{"compound": "VPt3", "space_group": "Pm-3m", "system": "Pt(4f) photoemission peak, reference: platinum, in space group 225", "method": "DFT (r2SCAN)", "binding energy from the Fermi level [eV]": 71.66, "binding energy shift [eV]": 0.59, "initial state part of the shift [eV]": 0.31, "screening part of the shift [eV]": 0.28}
{"compound": "Ru3Sn7", "space_group": "Im-3m", "system": "Ru(3d) photoemission peak, reference: ruthenium, in space group 194", "method": "DFT (r2SCAN)", "binding energy from the Fermi level [eV]": 278.94, "binding energy shift [eV]": -1.06, "initial state part of the shift [eV]": -1.33, "screening part of the shift [eV]": 0.27}
{"compound": "Ni7PdSi8", "space_group": "P-1", "system": "Pd 3d core level, reference: palladium, in space group 225", "method": "DFT (r2SCAN)", "binding energy from the Fermi level [eV]": 337.93, "binding energy shift [eV]": 2.85, "initial state part of the shift [eV]": 2.10, "screening part of the shift [eV]": 0.75}
{"compound": "Zr2CS MAX phase", "space_group": "P63/mmc", "system": "Zr(3d5/2) photoemission peak", "method": "hybrid DFT (HSE06)", "binding energy from the Fermi level [eV]": 178.66}
{"compound": "Sc2CoSi2", "space_group": "C2/m", "system": "Si(2p) photoemission peak, reference: silicon, in space group 227", "method": "DFT (r2SCAN)", "binding energy from the Fermi level [eV]": 98.19, "binding energy shift [eV]": -0.60, "initial state part of the shift [eV]": -0.29, "screening part of the shift [eV]": -0.31}
{"compound": "AlB2-type MnB2", "system": "B(1s) photoemission peak, reference: ZrB2, in space group 191", "method": "DFT (r2SCAN)", "binding energy from the Fermi level [eV]": 188.09, "binding energy shift [eV]": 0.19, "initial state part of the shift [eV]": 0.28, "screening part of the shift [eV]": -0.09}
{"compound": "MnFeAl2", "space_group": "P4/mmm", "system": "Mn(2p3/2) photoemission peak", "method": "hybrid DFT (HSE06)", "binding energy from the Fermi level [eV]": 637.41}
{"compound": "YTi2Al20", "space_group": "Fd-3m", "system": "Ti(2p) photoemission peak, reference: titanium, in space group 194", "method": "DFT (r2SCAN)", "binding energy from the Fermi level [eV]": 453.30, "binding energy shift [eV]": -0.50, "initial state part of the shift [eV]": -0.70, "screening part of the shift [eV]": 0.20}
{"compound": "NiAs-type AlAs", "space_group": "P63/mmc", "system": "Al(2p3/2) photoemission peak", "method": "hybrid DFT (HSE06)", "binding energy from the Fermi level [eV]": 73.32}
{"compound": "NiPdGe", "space_group": "P4/nmm", "system": "Pd(3d) photoemission peak, reference: palladium, in space group 225", "method": "DFT (r2SCAN)", "binding energy from the Fermi level [eV]": 336.83, "binding energy shift [eV]": 1.75, "initial state part of the shift [eV]": 1.11, "screening part of the shift [eV]": 0.63}
{"compound": "η-carbide-type Ti4Cu2O", "system": "Ti(2p) photoemission peak, reference: titanium, in space group 194", "method": "DFT (r2SCAN)", "binding energy from the Fermi level [eV]": 453.91, "binding energy shift [eV]": 0.11, "initial state part of the shift [eV]": 0.22, "screening part of the shift [eV]": -0.10}
{"compound": "chalcopyrite CdSnAs2", "space_group": "I-42d", "system": "Sn(3d) photoemission peak, reference: white tin, in space group 141", "method": "DFT (r2SCAN)", "binding energy from the Fermi level [eV]": 485.48, "binding energy shift [eV]": 0.58, "initial state part of the shift [eV]": 0.16, "screening part of the shift [eV]": 0.42}
{"compound": "Ti6AlBi", "space_group": "Amm2", "system": "Ti 2p core level, reference: titanium, in space group 194", "method": "DFT (r2SCAN)", "binding energy from the Fermi level [eV]": 453.36, "binding energy shift [eV]": -0.44, "initial state part of the shift [eV]": -0.30, "screening part of the shift [eV]": -0.14}
{"compound": "hexagonal Mn3Ge", "system": "Mn(2p) photoemission peak, reference: ferromagnetic MnP, in space group 62", "method": "DFT (r2SCAN)", "binding energy from the Fermi level [eV]": 638.58, "binding energy shift [eV]": -0.12, "initial state part of the shift [eV]": -0.24, "screening part of the shift [eV]": 0.13}
{"compound": "cubic perovskite SrNbO3", "space_group": "Pm-3m", "system": "Sr 3d5/2 core level", "method": "hybrid DFT (HSE06)", "binding energy from the Fermi level [eV]": 134.19}
{"compound": "CaAu2Ge2", "space_group": "I4/mmm", "system": "Au(4f7/2) photoemission peak", "method": "hybrid DFT (HSE06)", "binding energy from the Fermi level [eV]": 83.82}
{"compound": "Mn3Pd5", "space_group": "Cmmm", "system": "Pd(3d) photoemission peak, reference: palladium, in space group 225", "method": "DFT (r2SCAN)", "binding energy from the Fermi level [eV]": 335.80, "binding energy shift [eV]": 0.72, "initial state part of the shift [eV]": 0.12, "screening part of the shift [eV]": 0.59}
{"compound": "Nb3Ir", "space_group": "Pm-3n", "system": "Nb(3d5/2) photoemission peak", "method": "hybrid DFT (HSE06)", "binding energy from the Fermi level [eV]": 201.92}
{"compound": "La3YIr2", "space_group": "C2/m", "system": "Ir 4f core level, reference: iridium, in space group 225", "method": "DFT (r2SCAN)", "binding energy from the Fermi level [eV]": 59.91, "binding energy shift [eV]": -0.89, "initial state part of the shift [eV]": -1.29, "screening part of the shift [eV]": 0.39}
{"compound": "beta-MoTe2", "system": "Mo(3d) photoemission peak, reference: molybdenum, in space group 229", "method": "DFT (r2SCAN)", "binding energy from the Fermi level [eV]": 227.80, "binding energy shift [eV]": -0.10, "initial state part of the shift [eV]": 0.06, "screening part of the shift [eV]": -0.16}
{"compound": "Bi2Ir2O7 pyrochlore", "system": "O(1s) photoemission peak, reference: IrO2, in space group 136", "method": "DFT (r2SCAN)", "binding energy from the Fermi level [eV]": 529.56, "binding energy shift [eV]": -0.44, "initial state part of the shift [eV]": -0.53, "screening part of the shift [eV]": 0.09}
{"compound": "BaAg2Sn", "space_group": "R-3m", "system": "Ba(3d5/2) photoemission peak", "method": "hybrid DFT (HSE06)", "binding energy from the Fermi level [eV]": 776.48}
{"compound": "Ca2InN", "space_group": "Cmcm", "system": "Ca(2p) photoemission peak, reference: calcium, in space group 225", "method": "DFT (r2SCAN)", "binding energy from the Fermi level [eV]": 344.39, "binding energy shift [eV]": -1.81, "initial state part of the shift [eV]": -2.77, "screening part of the shift [eV]": 0.96}
{"compound": "Fe2MnAl", "space_group": "I4mm", "system": "Fe(2p) photoemission peak, reference: LaFePO, in space group 129", "method": "DFT (r2SCAN)", "binding energy from the Fermi level [eV]": 707.19, "binding energy shift [eV]": 0.39, "initial state part of the shift [eV]": 0.37, "screening part of the shift [eV]": 0.01}